Calculated properties

Crystal	Method	Remark	Result
BeF<sub>2</sub>(10-10)/MgF<sub>2</sub>(100) stack	r2SCAN+rVV10 with HSE06 band edges	-	VBM of BeF<sub>2</sub> relative to MgF<sub>2</sub> -0.508 eV; CBM of BeF<sub>2</sub> relative to MgF<sub>2</sub> 0.927 eV
CdGeAs<sub>2</sub>(101)/Xe(110) stack	r2SCAN+rVV10 with HSE06 band edges	-	VBM of CdGeAs<sub>2</sub> relative to Xe 3.34 eV; CBM of CdGeAs<sub>2</sub> relative to Xe -3.18 eV
BaMg<sub>2</sub>P<sub>2</sub>(10-11)/AgGaSe<sub>2</sub>(110) stack, fit 2	r2SCAN+rVV10 with HSE06 band edges	-	VBM of BaMg<sub>2</sub>P<sub>2</sub> relative to AgGaSe<sub>2</sub> 0.310 eV; CBM of BaMg<sub>2</sub>P<sub>2</sub> relative to AgGaSe<sub>2</sub> 0.678 eV
SnO<sub>2</sub>(100)/SiC<sub>2</sub>N<sub>4</sub>(100) stack, fit 4	r2SCAN+rVV10 with HSE06 band edges	-	VBM of SnO<sub>2</sub> relative to SiC<sub>2</sub>N<sub>4</sub> -1.12 eV; CBM of SnO<sub>2</sub> relative to SiC<sub>2</sub>N<sub>4</sub> -3.83 eV
ZnPdF<sub>6</sub>(0001)/MoSe<sub>2</sub>(0001) stack	r2SCAN+rVV10 with HSE06 band edges	-	VBM of ZnPdF<sub>6</sub> relative to MoSe<sub>2</sub> -3.28 eV; CBM of ZnPdF<sub>6</sub> relative to MoSe<sub>2</sub> -0.782 eV
cubic LaAlO<sub>3</sub>(110)/Sb<sub>2</sub>S<sub>3</sub>(101) stack	r2SCAN+rVV10 with HSE06 band edges	-	VBM of LaAlO<sub>3</sub> relative to Sb<sub>2</sub>S<sub>3</sub> -1.66 eV; CBM of LaAlO<sub>3</sub> relative to Sb<sub>2</sub>S<sub>3</sub> 1.42 eV
P212121 BaGeO3(001) on P63mc InN(10-10)	r2SCAN+rVV10 with HSE06 band edges	-	VBM of BaGeO<sub>3</sub> relative to InN -2.45 eV; CBM of BaGeO<sub>3</sub> relative to InN 2.37 eV
BaS(100)/CdZnTe<sub>2</sub>(001) [zincblende (100)] stack	r2SCAN+rVV10 with HSE06 band edges	-	VBM of BaS relative to CdZnTe<sub>2</sub> -1.19 eV; CBM of BaS relative to CdZnTe<sub>2</sub> 0.342 eV
R-3c Ga2O3(01-12) on Fm-3m MgS(100)	r2SCAN+rVV10 with HSE06 band edges	-	VBM of Ga<sub>2</sub>O<sub>3</sub> relative to MgS -1.34 eV; CBM of Ga<sub>2</sub>O<sub>3</sub> relative to MgS -0.542 eV
KPrO<sub>2</sub>(0001)/CdF<sub>2</sub>(111) stack	r2SCAN+rVV10 with HSE06 band edges	4f levels left out	VBM of KPrO<sub>2</sub> relative to CdF<sub>2</sub> 4.28 eV; CBM of KPrO<sub>2</sub> relative to CdF<sub>2</sub> 4.08 eV
MgGeAs<sub>2</sub>(110)/SrS(100) stack, fit 2	r2SCAN+rVV10 with HSE06 band edges	-	VBM of MgGeAs<sub>2</sub> relative to SrS 1.32 eV; CBM of MgGeAs<sub>2</sub> relative to SrS -0.580 eV
KDyS<sub>2</sub>(10-14)/Sb<sub>2</sub>Se<sub>3</sub>(101) stack	r2SCAN+rVV10 with HSE06 band edges	4f levels left out	VBM of KDyS<sub>2</sub> relative to Sb<sub>2</sub>Se<sub>3</sub> -0.0320 eV; CBM of KDyS<sub>2</sub> relative to Sb<sub>2</sub>Se<sub>3</sub> 1.79 eV
ilmenite-type CaSnO<sub>3</sub>(0001)/rhombohedral LaAlO<sub>3</sub>(0001) stack	r2SCAN+rVV10 with HSE06 band edges	-	VBM of CaSnO<sub>3</sub> relative to LaAlO<sub>3</sub> 0.162 eV; CBM of CaSnO<sub>3</sub> relative to LaAlO<sub>3</sub> -0.278 eV
SiO<sub>2</sub>(101) (I-42d)/cubic C(111) stack	r2SCAN+rVV10 with HSE06 band edges	-	VBM of SiO<sub>2</sub> relative to C -3.18 eV; CBM of SiO<sub>2</sub> relative to C -0.653 eV
MgF<sub>2</sub>(110)/HfSiO<sub>4</sub>(100) stack	r2SCAN+rVV10 with HSE06 band edges	-	VBM of MgF<sub>2</sub> relative to HfSiO<sub>4</sub> -1.54 eV; CBM of MgF<sub>2</sub> relative to HfSiO<sub>4</sub> 0.799 eV
Sr<sub>3</sub>Sn<sub>2</sub>O<sub>7</sub>(100)/monoclinic Ga<sub>2</sub>O<sub>3</sub>(100) stack	r2SCAN+rVV10 with HSE06 band edges	-	VBM of Sr<sub>3</sub>Sn<sub>2</sub>O<sub>7</sub> relative to Ga<sub>2</sub>O<sub>3</sub> 0.627 eV; CBM of Sr<sub>3</sub>Sn<sub>2</sub>O<sub>7</sub> relative to Ga<sub>2</sub>O<sub>3</sub> 0.589 eV
Sr<sub>2</sub>Nb<sub>2</sub>O<sub>7</sub>(010)/orthorhombic SrZrO<sub>3</sub>(010) stack, fit 2	r2SCAN+rVV10 with HSE06 band edges	-	VBM of Sr<sub>2</sub>Nb<sub>2</sub>O<sub>7</sub> relative to SrZrO<sub>3</sub> -0.889 eV; CBM of Sr<sub>2</sub>Nb<sub>2</sub>O<sub>7</sub> relative to SrZrO<sub>3</sub> -2.14 eV
SrBi<sub>2</sub>O<sub>4</sub>(100)/SnS(100) stack	r2SCAN+rVV10 with HSE06 band edges	-	VBM of SrBi<sub>2</sub>O<sub>4</sub> relative to SnS -0.920 eV; CBM of SrBi<sub>2</sub>O<sub>4</sub> relative to SnS 1.39 eV
Cmcm Sr3Sn2O7(100) on Fd-3m Si(110)	r2SCAN+rVV10 with HSE06 band edges	-	VBM of Sr<sub>3</sub>Sn<sub>2</sub>O<sub>7</sub> relative to Si -3.17 eV; CBM of Sr<sub>3</sub>Sn<sub>2</sub>O<sub>7</sub> relative to Si -0.160 eV
Zn<sub>2</sub>SnO<sub>4</sub>(100) [spinel (110)]/LaAsTe(101) stack	r2SCAN+rVV10 with HSE06 band edges	-	VBM of Zn<sub>2</sub>SnO<sub>4</sub> relative to LaAsTe -2.71 eV; CBM of Zn<sub>2</sub>SnO<sub>4</sub> relative to LaAsTe -0.350 eV
Fm-3m Rb2Se(110) on I4mm Pb2ZrTiO6(100) [perovskite (110)]	r2SCAN+rVV10 with HSE06 band edges	-	VBM of Rb<sub>2</sub>Se relative to Pb<sub>2</sub>ZrTiO<sub>6</sub> 0.857 eV
TiS<sub>3</sub>(001)/AlInAs<sub>2</sub>(100) [zincblende (110)] stack	r2SCAN+rVV10 with HSE06 band edges	-	VBM of TiS<sub>3</sub> relative to AlInAs<sub>2</sub> -0.473 eV; CBM of TiS<sub>3</sub> relative to AlInAs<sub>2</sub> -0.784 eV
ZnAl<sub>2</sub>O<sub>4</sub>(110)/PbTe(110) stack	r2SCAN+rVV10 with HSE06 band edges	-	VBM of ZnAl<sub>2</sub>O<sub>4</sub> relative to PbTe -2.66 eV; CBM of ZnAl<sub>2</sub>O<sub>4</sub> relative to PbTe 3.00 eV
P213 FeSi(110) on F-43m BP(110)	r2SCAN+rVV10 with HSE06 band edges	-	VBM of FeSi relative to BP 0.120 eV; CBM of FeSi relative to BP -0.375 eV